Computed values

Task: estimate the HSE06 result for Sn5Si7 in P3m1 (+0.8% biaxial strain in the (10-10) plane).
Answer: calculated lowest direct bandgap 0.301 eV

Q: What does PBE give for nickel monoselenide in P63/mmc (on the lattice of NiS)?
A: The average DOS within approximately ±0.2 eV of the Fermi level is 0.508 states/eV per atom, the average vF is 4.666 10⁵ m/s and the largest on-site spin moment is 0.000 Bohr magnetons.